Simulation summary

## LiLuSeTe (P3m1, no. 156)
r2SCAN+rVV10 results
remark: doubtful: it includes the strain energy of another functional's geometry
ΔH<sub>f</sub>: -1.66 eV atom⁻¹

## ZrGe5Ta2C2 (I4/mmm)
HSE results
remark: doubtful: the cell and its end members may not have kept one structure
energy of mixing ΔE<sub>mix</sub> (reference states: Zr<sub>3</sub>TaC and Ge<sub>3</sub>TaC, both in space group Pm-3m): -155.0 meV atom⁻¹

## Ti5Pb (Cmmm)
GGA-PBEsol results
density of states N(E) averaged over approximately E<sub>F</sub> ± 0.2 eV: 1.262 states/eV per atom

## Ga<sub>7</sub>P<sub>2</sub>As<sub>2</sub>Sb<sub>3</sub> (R3m, no. 160)
SevenNet-l3i5 (machine-learned potential) results
cell volume per atom: 25.0 Å3/atom

## Cs<sub>2</sub>ZnF<sub>5</sub> (P4/mmm, no. 123)
GGA-PBEsol results
remark: doubtful: the average over energy may be far from the value at the Fermi level itself, and can even change the other way
density of states N(E) averaged over approximately E<sub>F</sub> ± 0.2 eV: 0.868 states/eV per atom

## SrSiTeO<sub>6</sub> (P-6c2, no. 188)
GGA-PBEsol results
m<sub>h</sub>* (harmonic average over directions): 2.459 m_0
arithmetic mean of the Voigt and Reuss shear moduli: 56.42 GPa
isotropic Young's modulus in the Voigt–Reuss–Hill (VRH) scheme: 145.7 GPa
C11: 266.2 GPa
C12: 119.3 GPa

## RuNiRh (I4mm, no. 107)
GGA-PBEsol results
wavenumber of the lowest-lying optical phonon at the Brillouin zone centre (negative if imaginary): 171.6 cm⁻¹
ρ<sub>ab</sub> (phonon-limited, 300 K): 10.29 μΩ cm
phonon resistivity ρ<sub>ph</sub> parallel to c at T = 300 K: 13.55 μΩ cm
electron-phonon coupling parameter: 0.413
electron MFP at 300 K: 4.972 nm

## La<sub>2</sub>ZnO<sub>4</sub> (I4/mmm, no. 139)
HSE results
bulk elastic modulus: 134 GPa

## ZrRhPtIn (I-4m2, no. 119)
GGA-PBEsol results
bulk elastic modulus: 186 GPa

## IrSbP (P2<sub>1</sub>/c, no. 14), (001) in-plane biaxial strain of -3%
GGA-PBEsol results
remark: without LO-TO splitting
highest optical phonon frequency at Γ: 497 cm⁻¹

## BaCdOS (P6<sub>3</sub>mc, no. 186)
PBEsol+U results
computed energy band gap: 1.89 eV

## GaAlN2 (Pmn21), -4.5% biaxial strain in the (001) plane
HSE06+BSE results
RI at 589 nm (incl. excitons): 2.268